1. K₂HfH₂F₄ (space group #38): r2SCAN atomic volume 13 A^3/atom
2. MoVTe4 (space group Cm), sheet, 1 layer: mBEEF (remark: doubtful) density of states within about 0.2 eV of the Fermi energy 0.411 states/eV per atom
3. Fe-Rh-Pd compound Fe₃RhPd₂ (space group #65), (100) surface, 3.8 Å thick film: r2SCAN electron work function 4.7 eV
4. lanthanum scandium phosphide (LaScP₂), slab model of the (112̄0) surface, ~12 Å thick, indexed on the ordered crystal's axes, outermost La replaced by Y: PBEsol electron work function 4.0 eV